Computed values

## monoclinic ordered Zn₀.₉₃₇₅Cd₀.₀₆₂₅S₀.₆₂₅Te₀.₃₇₅ (space group Cm), closely spaced impurity pair
HSE06 results
calculated maximum bandgap in the neighbourhood of the Fermi energy: 1.119 eV
calculated HOMO-LUMO energy gap ΔE_HL: 1.119 eV
pair interaction energy (negative = attractive): -0.013 eV

## trigonal ordered NaNbSe₁.₅S₀.₅ (space group P3m1), neutral V(Na) (next to 3 S and 3 Se), 32 atoms/cell
HSE06 results
calculated maximum bandgap in the neighbourhood of the Fermi energy: 0.765 eV
calculated HOMO-LUMO energy gap ΔE_HL: 0.000 eV

## orthorhombic Sr₃GeSe₄ (space group Pmn2₁), neutral V(Sr) (site 2 of 2), 32 atoms/cell
HSE06 results
calculated maximum bandgap in the neighbourhood of the Fermi energy: 1.372 eV
calculated HOMO-LUMO energy gap ΔE_HL: 1.372 eV

## tetragonal Nb₄Co₅Sb₅ (space group I-4), Ti(Nb), substitution level 1/8
PBEsol results
calculated maximum bandgap in the neighbourhood of the Fermi energy: 1.020 eV
calculated HOMO-LUMO energy gap ΔE_HL: 0.000 eV

## orthorhombic SnSCNF (space group Pnma)
HSE06 results
calculated maximum bandgap in the neighbourhood of the Fermi energy: 3.652 eV
calculated HOMO-LUMO energy gap ΔE_HL: 3.652 eV

## orthorhombic LaCN₂F (space group Cmcm), P(N), substitution level 1/20
BEEF-vdW results
calculated maximum bandgap in the neighbourhood of the Fermi energy: 2.285 eV
calculated HOMO-LUMO energy gap ΔE_HL: 2.285 eV

## monoclinic Cs₂CaCd₂O₄ (space group C2/m), N(O) (6-fold site), substitution level 1/12
HSE06 results
calculated maximum bandgap in the neighbourhood of the Fermi energy: 2.110 eV
calculated HOMO-LUMO energy gap ΔE_HL: 2.110 eV
cell spin magnetic moment: 1 μB
highest spin magnetic moment among all atomic sites: 0.768 μB

## tetragonal ordered In₀.₈Al₀.₂As₀.₈Sb₀.₂ (space group I-4m2)
HISS results
calculated maximum bandgap in the neighbourhood of the Fermi energy: 0.808 eV
calculated HOMO-LUMO energy gap ΔE_HL: 0.808 eV

## tetragonal LaAgOSe (space group P4/nmm), Cd(Ag), substitution level 1/8
r2SCAN results
calculated maximum bandgap in the neighbourhood of the Fermi energy: 1.417 eV
calculated HOMO-LUMO energy gap ΔE_HL: 0.000 eV

## rhombohedral NaIn₂BiI₆ (space group R3)
PBEsol results
calculated maximum bandgap in the neighbourhood of the Fermi energy: 1.664 eV
calculated HOMO-LUMO energy gap ΔE_HL: 1.664 eV

## orthorhombic K₂LiGaAs₂ (space group Cmce), Pb(Ga), substitution level 1/4
r2SCAN+rVV10 results
remark: doubtful: the moment doesn't fit the electron count, so bands are partly filled on this k-mesh
calculated maximum bandgap in the neighbourhood of the Fermi energy: 0.315 eV
calculated HOMO-LUMO energy gap ΔE_HL: 0.000 eV

## monoclinic Mg₂HgTe₃ (space group Cc), Ag(Mg) (site 1 of 2), 25% Ag doping
r2SCAN-L results
calculated maximum bandgap in the neighbourhood of the Fermi energy: 1.185 eV
calculated HOMO-LUMO energy gap ΔE_HL: 0.000 eV